Simulation summary

| Formula | Symmetry | Case | Theory | Remark | Result |
|---|---|---|---|---|---|
| TcCuF6 | R-3 | - | AM05 | doubtful: the average over energy may be far from the value at the Fermi level itself, and can even change the other way | electronic DOS in a window of about ±0.2 eV centered on the Fermi energy 1.499 states/eV per atom |
| intermetallic GdCoIn₅ | P4/mmm | - | GGA-PBEsol | - | electronic DOS in a window of about ±0.2 eV centered on the Fermi energy 0.439 states/eV per atom; spin polarisation near the Fermi level -26.29 %; Hill shear modulus 42.22 GPa; VRH Young's modulus 107.1 GPa; c11 137.1 GPa; c12 43.42 GPa |
| intermetallic Cu₇Cd | Fm-3m | - | r2SCAN-L | - | electronic DOS in a window of about ±0.2 eV centered on the Fermi energy 0.315 states/eV per atom |
| FeTe5 | Cmmm | - | DFT-LDA | - | electronic DOS in a window of about ±0.2 eV centered on the Fermi energy 0.935 states/eV per atom; spin polarisation near the Fermi level -41.85 %; largest on-site spin moment 1.599 μ_B; local orbital moment on the most magnetic species 0.200 μ_B |
| K₂ScRuO₆ (potassium scandium ruthenium oxide) | Fm-3m | - | DFT-LDA | - | electronic DOS in a window of about ±0.2 eV centered on the Fermi energy 0.333 states/eV per atom; Hill shear modulus 93.13 GPa; VRH Young's modulus 234.5 GPa; c11 344.6 GPa; c12 70.75 GPa; c44 71.63 GPa |
| intermetallic Mg₃Lu₄Al | P4/mmm | +1.2% equibiaxial strain in (001) | AM05 | - | electronic DOS in a window of about ±0.2 eV centered on the Fermi energy 0.839 states/eV per atom |
| intermetallic Sc₂Zr₃Co₂ | C2/m | - | DFT-LDA | - | electronic DOS in a window of about ±0.2 eV centered on the Fermi energy 1.176 states/eV per atom |
| intermetallic Ru₅RhPt₂ | P3m1 | - | TM | - | electronic DOS in a window of about ±0.2 eV centered on the Fermi energy 1.019 states/eV per atom |
| B11 AgTi | P4/nmm | under uniaxial strain of -1.6% in the [110] direction | LAK | doubtful | electronic DOS in a window of about ±0.2 eV centered on the Fermi energy 0.379 states/eV per atom; mean Fermi velocity ⟨vF⟩ 4.323 10⁵ m/s |
| NbV₃Mo₂Si₂ (niobium vanadium molybdenum silicide) | Pmm2 | under uniaxial strain of +0.5% in the [010] direction | HISS | - | electronic DOS in a window of about ±0.2 eV centered on the Fermi energy 0.294 states/eV per atom; strain energy Es 0.471 meV/atom; stress along the uniaxial loading direction (positive for tension) 2.121 GPa |
| bcc Mo | - | -2.25% equibiaxial strain in (111) | M06-SX | - | electronic DOS in a window of about ±0.2 eV centered on the Fermi energy 0.374 states/eV per atom; mean Fermi velocity ⟨vF⟩ 11.09 10⁵ m/s |
| intermetallic CrRu₂Rh₆ | C2/m | - | DFT-LDA | - | electronic DOS in a window of about ±0.2 eV centered on the Fermi energy 1.125 states/eV per atom |